Simulation summary

formula	space group	case	observed	method	remark	formation energy [eV atom⁻¹]
Cd₅Se₄Te	I4̄m2, No. 119	-	-	PET-OMAD-S (machine-learned potential)	-	-0.52
L10 NiPd	-	-	-	PBE	-	0.03
Li₂NbSe₆Ta	P4/m, No. 83	-	-	LDA	doubtful: it includes the strain energy of another functional's geometry	-0.69
GeO₈SiZn₄	P3m1, No. 156	-	-	AM05	-	-1.69
HfMo₂Si₂Zr	Pmc2₁, No. 26	-	-	r2SCAN	-	-0.75
AsIn₂Sb	P4̄m2, No. 115	-	-	PET-OMat-S (machine-learned potential)	-	-0.16
TiMoN2	P-6m2	-	-	SCAN	-	-1.14
BaHf₂O₆Sr	P4/mmm, No. 123	-	-	MACE-MPA-0+D3(BJ) (machine-learned potential)	-	-3.62
CaBaHf2O6	Amm2	-	-	PBEsol	-	-3.46
GaIn₂P₃	Imm2, No. 44	-	-	PBE	-	-0.28
S₂Se₂SnTi	-	freestanding sheet	-	MACE-MPA-0 (machine-learned potential)	-	-0.60
GaIn₃S₄	P3m1, No. 156	-	-	revPBE+D3(BJ)	doubtful: it includes the strain energy of another functional's geometry	-0.62
AgSn	P6̄m2, No. 187	-	-	PBEsol	-	0.08
Ga3AlPAs3	Cm	-	-	PET-OMAD-S (machine-learned potential)	-	-0.36
MoCr2Si6	C222	-	-	PBEsol	doubtful: it includes the strain energy of another functional's geometry	-0.47
Mo6BC3	Amm2	-	-	r2SCAN+SOC	doubtful: it includes the strain energy of another functional's geometry	0.11
SnMoTe4	P2/m	-	-	rSCAN	doubtful: it includes the strain energy of another functional's geometry	-0.09
CSi	Pm, No. 6	-	CSi (cubic, beta, F-43m): formation enthalpy -65.3 kJ/mol (298.15 K)	SCAN	doubtful: it includes the strain energy of another functional's geometry	0.66
HfNb7N8	Cmmm	-	-	WC	-	-1.47
RuSi	P6₃/mmc, No. 194	started as NiAs type	RuSi (phase not stated): formation enthalpy -84.5 kJ/mol (298 K)	PBE	-	-0.40
AgIn3As2Se2	P-4m2	-	-	r2SCAN	-	-0.46
orthorhombic Ni₂Si	-	-	formation enthalpy -33.6 kcal/mol, or -0.486 eV/atom (298 K)	PET-OMat-S (machine-learned potential)	-	-0.55
WSeTe	P-6m2	-	-	PET-OMAD-S (machine-learned potential)	doubtful: it includes the strain energy of another functional's geometry	-0.29
Cu₄S₂SeTe	R3m, No. 160	-	-	PBE	-	-0.13
BaPbZr2O6	Pmm2	-	-	MS2	doubtful: it includes the strain energy of another functional's geometry	-3.06
tetragonal TlS	I4/mcm	-	formation enthalpy -52.72 kJ/mol, or -0.2732 eV/atom (298 K)	WC	doubtful: it includes the strain energy of another functional's geometry	-0.21
Ge₃Se₄Sn	Pm, No. 6	-	-	PBEsol	-	-0.28
GeP₂Sn	I4̄2d, No. 122	-	-	PBEsol	-	0.13
LiNaS₂	P3m1, No. 156	-	-	PET-OMat-S (machine-learned potential)	-	-0.86
LiCuClBr	P3m1	-	-	r2SCAN	-	-1.19
Eu₂Ga₆Zn₁₁	R3̄m, No. 166	-	-	PBE+U	-	-0.18
InAl5Sb2As4	Pmm2	-	-	SCAN	doubtful: it includes the strain energy of another functional's geometry	-0.40